Relaxed structures from a DFT study of these cases:
- Hf in place of one N atom in the top plane of the TiN(100) surface
- Hf in place of one N atom 2.1 Å below the TiN(100) surface
- Hf in place of one N atom 4.3 Å below the TiN(100) surface

They can include metastable forms, forms that only their symmetry keeps from distorting, and reference structures, such as a clean host or a free molecule. Many lattices were held, and may come from another functional. Learned potentials proposed many of the starting structures, and made any amorphous part.

A slab (1 Hf, 47 N and 48 Ti atoms), relaxed in rev-vdW-DF2 with the first 32 atoms held:
96
Lattice="8.4645 0 0 0 8.4645 0 0 0 24.1" pbc="T T F"
N 0 0 5.5
Ti 2.116 0 5.5
N 4.232 0 5.5
Ti 6.348 0 5.5
Ti 0 2.116 5.5
N 2.116 2.116 5.5
Ti 4.232 2.116 5.5
N 6.348 2.116 5.5
N 0 4.232 5.5
Ti 2.116 4.232 5.5
N 4.232 4.232 5.5
Ti 6.348 4.232 5.5
Ti 0 6.348 5.5
N 2.116 6.348 5.5
Ti 4.232 6.348 5.5
N 6.348 6.348 5.5
Ti 0 0 7.616
N 2.116 0 7.616
Ti 4.232 0 7.616
N 6.348 0 7.616
N 0 2.116 7.616
Ti 2.116 2.116 7.616
N 4.232 2.116 7.616
Ti 6.348 2.116 7.616
Ti 0 4.232 7.616
N 2.116 4.232 7.616
Ti 4.232 4.232 7.616
N 6.348 4.232 7.616
N 0 6.348 7.616
Ti 2.116 6.348 7.616
N 4.232 6.348 7.616
Ti 6.348 6.348 7.616
N 0 -0.001 9.733
Ti 0 2.116 9.721
N 2.115 2.116 9.738
Ti 4.232 2.116 9.722
N 6.349 2.116 9.738
N 0 4.233 9.733
Ti 2.115 4.233 9.722
N 4.232 4.233 9.738
Ti 6.349 4.233 9.722
Ti 0 6.348 9.73
N 2.115 6.348 9.733
Ti 4.232 6.348 9.721
N 6.349 6.348 9.733
Ti 2.115 8.464 9.722
N 4.232 8.463 9.738
Ti 6.349 8.464 9.722
N 2.118 0.002 11.817
N 6.347 0.002 11.817
N 0 2.116 11.815
N 4.232 2.116 11.805
N 2.118 4.231 11.817
N 6.347 4.231 11.816
N 0 6.348 11.828
N 4.232 6.348 11.815
Ti 0 0.007 11.86
Ti 4.232 0.008 11.861
Ti 2.124 2.116 11.861
Ti 6.34 2.116 11.861
Ti 0 4.226 11.859
Ti 4.232 4.224 11.861
Ti 2.123 6.348 11.859
Ti 6.342 6.349 11.86
Ti 0 2.116 13.898
Ti 4.232 2.116 13.89
Ti 2.086 4.263 13.924
Ti 6.379 4.263 13.924
Ti 0 6.348 13.888
Ti 4.232 6.348 13.898
Ti 2.086 8.434 13.924
Ti 6.379 8.434 13.924
N 4.232 0.003 13.967
N 2.119 2.116 13.967
N 6.345 2.116 13.967
N 0 4.239 13.976
N 4.232 4.229 13.967
N 2.109 6.348 13.976
N 6.355 6.348 13.976
N 0 8.457 13.976
Ti 4.232 0.031 15.941
Ti 2.147 2.116 15.941
Ti 6.318 2.116 15.941
Ti 4.232 4.202 15.941
Ti 0 0.128 15.985
Ti 0 4.104 15.985
Ti 2.244 6.348 15.985
Ti 6.22 6.348 15.985
N 2.132 0.016 16.095
N 6.333 0.015 16.095
N 0 2.116 16.135
N 4.232 2.116 16.107
N 2.131 4.217 16.095
N 6.333 4.217 16.095
N 4.232 6.348 16.135
Hf 0 6.348 17.589

A slab (1 Hf, 47 N and 48 Ti atoms), relaxed in rev-vdW-DF2 with the first 32 atoms held:
96
Lattice="8.4645 0 0 0 8.4645 0 0 0 24.1" pbc="T T F"
N 0 0 5.5
Ti 2.116 0 5.5
N 4.232 0 5.5
Ti 6.348 0 5.5
Ti 0 2.116 5.5
N 2.116 2.116 5.5
Ti 4.232 2.116 5.5
N 6.348 2.116 5.5
N 0 4.232 5.5
Ti 2.116 4.232 5.5
N 4.232 4.232 5.5
Ti 6.348 4.232 5.5
Ti 0 6.348 5.5
N 2.116 6.348 5.5
Ti 4.232 6.348 5.5
N 6.348 6.348 5.5
Ti 0 0 7.616
N 2.116 0 7.616
Ti 4.232 0 7.616
N 6.348 0 7.616
N 0 2.116 7.616
Ti 2.116 2.116 7.616
N 4.232 2.116 7.616
Ti 6.348 2.116 7.616
Ti 0 4.232 7.616
N 2.116 4.232 7.616
Ti 4.232 4.232 7.616
N 6.348 4.232 7.616
N 0 6.348 7.616
Ti 2.116 6.348 7.616
N 4.232 6.348 7.616
Ti 6.348 6.348 7.616
N -0.001 0 9.734
N 4.233 0 9.738
Ti 6.349 0.001 9.718
N 2.117 2.117 9.738
Ti 4.236 2.12 9.727
N 6.348 2.118 9.738
Ti 8.462 2.119 9.723
Ti 2.118 4.233 9.718
N 4.234 4.232 9.738
Ti 6.346 4.23 9.702
N 8.463 4.231 9.733
N 2.116 6.348 9.734
Ti 4.235 6.346 9.723
N 6.347 6.346 9.733
Ti 8.462 6.346 9.744
Ti 2.115 8.464 9.721
N 2.117 0.001 11.811
N 6.346 0.001 11.819
N 0.001 2.117 11.814
N 4.231 2.115 11.811
N 2.117 4.23 11.819
N 6.348 4.232 11.827
N 4.233 6.349 11.814
N 8.463 6.347 11.825
Ti 0.002 0 11.863
Ti 4.23 0.014 11.863
Ti 2.13 2.114 11.863
Ti 6.334 2.114 11.864
Ti 0.001 4.233 11.858
Ti 4.23 4.218 11.865
Ti 6.349 6.349 11.858
Ti 2.116 6.35 11.864
Ti 4.25 2.134 13.896
Ti 8.447 2.127 13.899
Ti 2.088 4.256 13.924
Ti 4.243 6.33 13.899
Ti 8.452 6.336 13.857
Ti 2.086 8.434 13.911
Ti 6.372 8.437 13.924
N 4.228 0.007 13.96
N 8.463 0.004 13.971
N 2.123 2.112 13.96
N 6.342 2.119 13.975
N 0 4.231 13.97
N 4.235 4.226 13.975
Ti 6.382 4.266 14.01
N 2.12 6.346 13.971
N 6.347 6.348 13.97
Ti 4.199 0.036 15.932
Ti 0.012 0.12 15.95
Ti 2.152 2.082 15.932
Ti 6.31 2.052 15.983
Ti 0.093 4.085 16.005
Ti 4.168 4.193 15.983
Ti 2.236 6.361 15.95
Ti 6.201 6.442 16.005
N 0.027 2.086 16.088
N 4.218 2.102 16.111
N 2.113 4.244 16.146
N 6.379 4.263 16.095
N 4.202 6.376 16.088
N 2.081 8.43 16.133
N 6.36 8.462 16.146
Hf 6.572 4.456 18.04

A slab (1 Hf, 47 N and 48 Ti atoms), relaxed in rev-vdW-DF2 with the first 32 atoms held:
96
Lattice="8.4645 0 0 0 8.4645 0 0 0 24.1" pbc="T T F"
N 0 0 5.5
Ti 2.116 0 5.5
N 4.232 0 5.5
Ti 6.348 0 5.5
Ti 0 2.116 5.5
N 2.116 2.116 5.5
Ti 4.232 2.116 5.5
N 6.348 2.116 5.5
N 0 4.232 5.5
Ti 2.116 4.232 5.5
N 4.232 4.232 5.5
Ti 6.348 4.232 5.5
Ti 0 6.348 5.5
N 2.116 6.348 5.5
Ti 4.232 6.348 5.5
N 6.348 6.348 5.5
Ti 0 0 7.616
N 2.116 0 7.616
Ti 4.232 0 7.616
N 6.348 0 7.616
N 0 2.116 7.616
Ti 2.116 2.116 7.616
N 4.232 2.116 7.616
Ti 6.348 2.116 7.616
Ti 0 4.232 7.616
N 2.116 4.232 7.616
Ti 4.232 4.232 7.616
N 6.348 4.232 7.616
N 0 6.348 7.616
Ti 2.116 6.348 7.616
N 4.232 6.348 7.616
Ti 6.348 6.348 7.616
N 2.115 6.349 9.582
Ti 6.348 0.005 9.748
Ti 2.116 0.079 9.681
Ti 2.116 4.186 9.703
N 4.239 4.229 9.748
N 8.457 4.229 9.748
Ti 4.266 6.339 9.726
Ti 8.428 6.339 9.724
N 4.241 0.009 9.759
N 8.455 0.009 9.758
N 2.116 2.129 9.762
Ti 4.234 2.119 9.754
N 6.348 2.115 9.773
Ti 8.462 2.119 9.753
Ti 6.347 4.228 9.775
N 6.347 6.348 9.78
Ti 2.109 6.661 11.477
N 2.115 4.209 11.679
Ti 4.27 4.198 11.849
Ti 4.251 0.008 11.924
Ti 8.444 0.01 11.923
N 2.115 0.098 11.866
Ti 2.116 2.111 11.932
N 4.235 2.112 11.9
Ti 6.349 2.127 11.934
N 8.462 2.113 11.9
N 6.348 4.224 11.913
Ti 8.427 4.199 11.85
N 0.079 6.336 11.921
N 4.143 6.332 11.928
Ti 6.35 6.32 11.932
N 6.347 8.457 11.879
Hf 2.122 5.378 13.399
Ti 2.117 8.371 14.038
Ti 6.348 8.457 14.017
N 2.117 1.874 14.101
Ti 4.22 2.05 14.053
Ti 0.014 2.051 14.053
N 6.349 2.101 14.065
N 0.165 4.231 14.123
N 4.074 4.23 14.126
Ti 6.348 4.214 14.063
N 6.35 6.319 14.066
Ti 4.407 6.393 14.137
Ti 8.294 6.391 14.13
N 4.24 8.433 14.061
N 8.457 8.434 14.06
Ti 2.12 3.663 14.81
Ti 6.351 2.074 16.069
Ti 6.35 6.326 16.115
Ti 4.246 8.412 16.081
Ti 8.452 8.409 16.079
Ti 4.283 4.217 16.211
Ti 8.419 4.219 16.208
N 6.35 8.437 16.226
Ti 2.114 1.897 16.321
N 4.263 2.033 16.313
N 8.436 2.032 16.313
N 6.35 4.19 16.274
Ti 2.118 6.268 16.272
N 4.255 6.31 16.29
N 8.445 6.311 16.288
N 2.117 8.337 16.282
N 2.116 4.208 16.713

A slab (1 Hf, 47 N and 48 Ti atoms), relaxed in rev-vdW-DF2 with the first 32 atoms held:
96
Lattice="8.4645 0 0 0 8.4645 0 0 0 24.1" pbc="T T F"
N 0 0 5.5
Ti 2.116 0 5.5
N 4.232 0 5.5
Ti 6.348 0 5.5
Ti 0 2.116 5.5
N 2.116 2.116 5.5
Ti 4.232 2.116 5.5
N 6.348 2.116 5.5
N 0 4.232 5.5
Ti 2.116 4.232 5.5
N 4.232 4.232 5.5
Ti 6.348 4.232 5.5
Ti 0 6.348 5.5
N 2.116 6.348 5.5
Ti 4.232 6.348 5.5
N 6.348 6.348 5.5
Ti 0 0 7.616
N 2.116 0 7.616
Ti 4.232 0 7.616
N 6.348 0 7.616
N 0 2.116 7.616
Ti 2.116 2.116 7.616
N 4.232 2.116 7.616
Ti 6.348 2.116 7.616
Ti 0 4.232 7.616
N 2.116 4.232 7.616
Ti 4.232 4.232 7.616
N 6.348 4.232 7.616
N 0 6.348 7.616
Ti 2.116 6.348 7.616
N 4.232 6.348 7.616
Ti 6.348 6.348 7.616
N 0.001 0.001 9.74
Ti 2.116 0 9.726
N 4.231 0.001 9.74
Ti 6.348 0.005 9.722
N 2.116 2.115 9.729
Ti 4.234 2.115 9.726
N 6.348 2.115 9.738
Ti 8.462 2.115 9.726
N 0 4.232 9.741
Ti 2.116 4.233 9.741
N 4.232 4.232 9.741
Ti 6.348 4.226 9.722
N 2.116 6.349 9.722
N 6.348 6.349 9.732
Ti 0.001 6.351 9.742
Ti 4.231 6.351 9.742
N 2.116 0 11.846
N 6.348 0.003 11.819
Ti 2.116 2.114 11.843
N 4.236 2.118 11.819
N 8.461 2.118 11.819
N 2.116 4.236 11.835
N 6.348 4.229 11.809
N 0.004 6.348 11.833
N 4.229 6.348 11.833
Ti 6.348 6.344 11.849
Ti 2.116 6.354 11.773
Ti 6.348 2.117 11.86
Ti 0.022 4.254 11.872
Ti 4.21 4.254 11.872
Ti 0.022 8.443 11.873
Ti 4.21 8.443 11.873
Ti 0.022 2.095 13.923
Ti 4.21 2.095 13.924
Ti 2.116 4.187 13.925
Ti 6.348 4.239 13.903
Ti 4.28 6.362 13.923
Ti 8.416 6.362 13.923
Ti 6.348 8.456 13.912
N 4.236 0.002 13.971
N 8.46 0.002 13.971
Ti 2.116 0.074 13.991
N 2.116 2.128 13.963
N 6.348 2.115 13.966
N 4.235 4.227 13.964
N 8.462 4.227 13.964
N 6.348 6.347 13.958
Ti 6.348 2.134 15.943
Ti 4.266 4.214 15.941
Ti 8.431 4.215 15.941
Ti 2.116 2.189 16.002
Ti 6.348 6.311 15.951
Ti 4.319 8.455 15.994
Ti 8.378 8.455 15.994
N 2.116 0.055 16.086
N 4.254 2.129 16.111
N 8.443 2.129 16.111
N 6.348 4.219 16.108
N 4.277 6.328 16.118
N 8.419 6.328 16.119
N 6.348 8.46 16.128
N 2.116 4.2 16.165
Hf 2.116 6.315 16.248
Ti 2.118 0.219 17.958

A slab (1 Hf, 47 N and 48 Ti atoms), relaxed in rev-vdW-DF2 with the first 32 atoms held:
96
Lattice="8.4645 0 0 0 8.4645 0 0 0 24.1" pbc="T T F"
N 0 0 5.5
Ti 2.116 0 5.5
N 4.232 0 5.5
Ti 6.348 0 5.5
Ti 0 2.116 5.5
N 2.116 2.116 5.5
Ti 4.232 2.116 5.5
N 6.348 2.116 5.5
N 0 4.232 5.5
Ti 2.116 4.232 5.5
N 4.232 4.232 5.5
Ti 6.348 4.232 5.5
Ti 0 6.348 5.5
N 2.116 6.348 5.5
Ti 4.232 6.348 5.5
N 6.348 6.348 5.5
Ti 0 0 7.616
N 2.116 0 7.616
Ti 4.232 0 7.616
N 6.348 0 7.616
N 0 2.116 7.616
Ti 2.116 2.116 7.616
N 4.232 2.116 7.616
Ti 6.348 2.116 7.616
Ti 0 4.232 7.616
N 2.116 4.232 7.616
Ti 4.232 4.232 7.616
N 6.348 4.232 7.616
N 0 6.348 7.616
Ti 2.116 6.348 7.616
N 4.232 6.348 7.616
Ti 6.348 6.348 7.616
N 2.106 2.116 9.55
Ti 8.305 2.116 9.634
Ti 4.254 2.116 9.702
Ti 2.119 4.299 9.701
Ti 4.245 6.348 9.723
Ti 2.119 8.397 9.701
N 6.289 2.116 9.789
N 4.237 4.233 9.755
Ti 6.363 4.235 9.752
N 8.457 4.234 9.776
Ti 0.008 6.348 9.755
N 2.127 6.348 9.787
N 6.365 6.348 9.771
N 4.237 8.464 9.755
Ti 6.363 8.462 9.752
N 8.457 8.462 9.776
Ti 1.604 2.116 11.357
Ti 4.336 4.413 11.812
Ti 4.336 8.284 11.813
N 2.185 0.168 11.921
N 8.271 2.116 11.949
N 2.185 4.064 11.921
N 6.357 4.241 11.918
N 0.044 6.348 11.903
N 4.262 6.348 11.905
Ti 6.412 6.348 11.947
N 6.357 8.455 11.917
Ti 6.315 2.116 11.986
Ti 8.433 4.252 11.979
Ti 2.149 6.348 11.962
Ti 8.433 8.444 11.979
Hf 3.394 2.117 12.71
Ti 0.077 6.348 14.038
N 0.045 0.001 14.099
Ti 6.396 0.016 14.085
N 4.27 0.097 14.099
Ti 0.051 2.116 14.116
N 4.27 4.134 14.098
N 0.045 4.231 14.099
Ti 6.396 4.217 14.085
Ti 2.146 4.26 14.129
N 2.161 6.348 14.071
Ti 4.246 6.348 14.06
N 6.394 6.348 14.085
Ti 2.146 8.436 14.129
N 6.502 2.116 14.18
N 2.194 2.116 14.439
Ti 4.593 2.116 14.662
Ti 0.037 4.258 16.106
Ti 2.17 6.348 16.084
Ti 6.385 6.348 16.074
Ti 0.037 8.439 16.106
Ti 4.281 4.258 16.202
N 0.04 6.348 16.225
N 4.285 6.348 16.248
Ti 4.28 8.438 16.202
N 0.064 2.116 16.343
Ti 2.168 2.116 16.328
Ti 6.454 2.117 16.277
N 2.156 4.264 16.318
N 6.419 4.269 16.314
N 2.156 8.432 16.318
N 6.419 8.428 16.314
N 4.262 2.116 16.674

A slab (1 Hf, 47 N and 48 Ti atoms), relaxed in rev-vdW-DF2 with the first 32 atoms held:
96
Lattice="8.4645 0 0 0 8.4645 0 0 0 24.1" pbc="T T F"
N 0 0 5.5
Ti 2.116 0 5.5
N 4.232 0 5.5
Ti 6.348 0 5.5
Ti 0 2.116 5.5
N 2.116 2.116 5.5
Ti 4.232 2.116 5.5
N 6.348 2.116 5.5
N 0 4.232 5.5
Ti 2.116 4.232 5.5
N 4.232 4.232 5.5
Ti 6.348 4.232 5.5
Ti 0 6.348 5.5
N 2.116 6.348 5.5
Ti 4.232 6.348 5.5
N 6.348 6.348 5.5
Ti 0 0 7.616
N 2.116 0 7.616
Ti 4.232 0 7.616
N 6.348 0 7.616
N 0 2.116 7.616
Ti 2.116 2.116 7.616
N 4.232 2.116 7.616
Ti 6.348 2.116 7.616
Ti 0 4.232 7.616
N 2.116 4.232 7.616
Ti 4.232 4.232 7.616
N 6.348 4.232 7.616
N 0 6.348 7.616
Ti 2.116 6.348 7.616
N 4.232 6.348 7.616
Ti 6.348 6.348 7.616
Ti 4.233 2.482 9.452
N 4.232 8.395 9.593
Ti 2.062 8.418 9.725
Ti 6.402 8.419 9.725
Ti 0.001 2.086 9.793
N 0 4.214 9.804
Ti 2.069 4.247 9.776
Ti 6.396 4.248 9.776
N 4.232 4.349 9.787
Ti -0.001 6.346 9.796
N 2.112 6.339 9.811
Ti 4.232 6.329 9.785
N 6.352 6.34 9.811
N 0 8.45 9.814
N 2.212 2.092 9.86
N 6.255 2.093 9.858
Hf 4.23 1.133 11.28
N 8.463 2.079 11.94
N 2.103 4.182 11.942
N 6.361 4.183 11.942
N 4.232 6.093 11.911
N 0 6.332 11.93
Ti 4.232 4.135 12
Ti 8.464 4.243 11.986
Ti 2.091 6.256 11.995
Ti 6.373 6.256 11.995
Ti -0.001 8.426 12.003
N 2.29 8.458 11.958
N 6.172 8.458 11.957
Ti 1.935 2.159 12.105
Ti 6.528 2.158 12.103
Ti 4.232 7.84 12.65
Ti -0.001 2.039 14.134
N 4.232 4.088 14.138
N 0 4.192 14.145
Ti 2.151 4.162 14.098
Ti 6.313 4.163 14.098
Ti -0.001 6.327 14.064
N -0.001 8.41 14.129
Ti 4.232 2.023 14.224
N 2.107 2.058 14.174
N 6.356 2.058 14.173
N 2.107 6.269 14.169
N 6.356 6.269 14.17
Ti 2.087 8.419 14.192
Ti 6.377 8.419 14.192
Ti 4.232 6.124 14.301
N 4.232 8.354 14.479
Ti 0 4.187 16.114
Ti 8.464 8.385 16.14
Ti 2.081 2.069 16.169
Ti 6.383 2.069 16.169
Ti 4.231 4.146 16.172
Ti 2.09 6.266 16.161
Ti 6.374 6.265 16.161
N -0.001 2.061 16.301
N 2.101 4.16 16.313
N 6.363 4.16 16.312
N 0 6.276 16.29
Ti 4.231 8.378 16.348
N 4.232 2.049 16.362
N 4.232 6.253 16.418
N 2.092 8.395 16.381
N 6.372 8.395 16.38
